Calculated properties

r²SCAN+rVV10//rev-vdW-DF2 predicts that the reaction Ru(acac)* → Ru* + acac* on Ru(10-11) (acac: acetylacetonate) (remark: the same calculation in rev-vdW-DF2 missed its lab check; close to its periodic image, so may depend on the cell's size; the barrier may be too low, as DFT didn't follow the whole path) has an activation barrier from the adsorbed reactant of 0.68 eV.
r²SCAN+rVV10 gives a single Rh adatom on a pseudomorphic Ru bilayer on Rh(111) (remark: this method missed its lab check on metal adatoms; the slab's magnetism may be an artefact; the added element's arrangement is assumed) an adsorption energy from the free atom (negative if bound) of -4.919 eV.
PBE0-D3(BJ)//ωB97X-D3(BJ) predicts that the gas-phase dissociative electron attachment e⁻ + (SiH2O)3 → H5O3Si3 (SMILES O1[SiH]O[SiH2]O[SiH2]1) + H⁻ (parent molecule: cyclotrisiloxane) (remark: not checked against measurements) has a thermochemical threshold energy at 0 K of 3.23 eV.
HSE06 on r²SCAN geometries predicts that the 36 Zn atoms in amorphous In-Ga-Zn oxide (In:Ga:Zn = 1:1:2) (defect-free, quenched sample 5) (remark: such values missed their lab check; a learned potential made the glass) has a mean size of the quadrupole coupling C_Q of ⁶⁷Zn (over all) of 22.4 MHz, a mean size of the quadrupole coupling C_Q of ⁶⁷Zn (over the 31 bonded to 4 O) of 22.1 MHz and a mean size of the quadrupole coupling C_Q of ⁶⁷Zn (over the 4 bonded to 5 O) of 17.3 MHz.
PBEsol predicts that rutile-structured TiO2 ((101) film at +1% biaxial strain, space group P1, the ideal rutile cell's axes) (remark: not checked against measurements; its symmetry isn't settled; undoped rutile TiO2 comes out much too soft) has a mean polar displacement of Ti along a of 0.000 Å, a mean polar displacement of Ti along b of 0.000 Å, a mean polar displacement of Ti along c of 0.000 Å and an ionic polarization from formal charges of 0.1 μC/cm².
HSE06 on r²SCAN geometries gives an In atom (neighbours O at 2.12, 2.14, 2.16, 2.18, 2.26 and 2.42 Å; nearest metal In at 3.16 Å; 4.45 Å from the defect) at an O vacancy (charge +1; the missing O was bonded to 1 In, 1 Ga and 1 Zn; nearest metals In at 1.8 Å, Zn at 2.1 Å, Ga at 2.8 Å, In at 3.0 Å and Ga at 3.3 Å) in low-density a-InGaZnO4 (ρ = 5.24 g/cm³) (remark: a learned potential made the glass; this form is never the stable one in HSE06) a net s spin on the atom (in its PAW sphere) of 0.003 electrons, a net p spin on the atom (in its PAW sphere) of 0.000 electrons and a net d spin on the atom (in its PAW sphere) of 0.000 electrons.
ωB97M-V/SMD//B3LYP-D4 with 12 explicit outer waters predicts that aqueous [Ca(H3SiO4)(H2O)6]⁺ (pentagonal bipyramidal, singlet, ligand bound by 1 O, protonated at O ×3; ligand, in any protonation state: silicate) has a total intrinsic atomic orbital charge on the outer waters of 0.33 e.
PBE0-D3(BJ) gives the gas-phase reaction ZrCp2(OMe)2 → ZrCp2(OMe) + OMe (remark: not checked against measurements) a bond dissociation enthalpy at 298 K of 369.0 kJ/mol and a reaction entropy at 298 K and 1 bar of 172 J/(mol K).
HSE06 predicts that polar orthorhombic (Pca21) HfO2 with Y on 6.25% of the cation sites, compensating vacancies on 1.56% of the O sites and uncompensated vacancies on 1.56% of the O sites (stress-free, one quasi-random Hf30Y2O62 cell, single domain, axis 1 the long one and 3 along the polarization as counted from fluorite) (remark: not checked against measurements) has an elastic constant C44 of 91 GPa, an elastic constant C55 of 79 GPa and an elastic constant C66 of 117 GPa.
ωB97M-V/SMD//B3LYP-D4 with 12 explicit outer waters predicts that aqueous [GeF3]⁻ (trigonal pyramidal, singlet) has a total intrinsic atomic orbital charge on the outer waters of -0.25 e.
RPBE at r²SCAN's lattice gives B_Si-S_O in α-quartz SiO2 in P3_221, trigonal (charge 0, C1 symmetry, local vibrational mode: the 2nd highest of 4) (remark: its lab check passed, but had no case like this) a harmonic wavenumber of 1204 cm-1.
transition-state theory on r²SCAN+rVV10 predicts that the reaction CH3* + H* → CH4(g) (recombinative desorption) at two neighbouring top atoms (Ge-CH3 and Ge-H) on otherwise H-covered Si(111) (1.15 nm² cell) (remark: this method missed its lab check on barriers; a state with two lone dangling bonds may have a lower, spin-polarized form) has a log10 of the rate constant of crossing the barrier in s⁻¹ (400 °C) of -5.6, a log10 of the rate constant of crossing the barrier in s⁻¹ (600 °C) of -1.3, a log10 of the rate constant of crossing the barrier in s⁻¹ (800 °C) of 1.5 and a log10 of the rate constant of crossing the barrier in s⁻¹ (1000 °C) of 3.3.